First-principles data

| formula | space group | theory | remark | highest Γ-point phonon frequency [cm⁻¹] |
|---|---|---|---|---|
| C2TaV | P4/mmm | SevenNet-l3i5 (machine-learned potential) | without LO-TO splitting | 674 |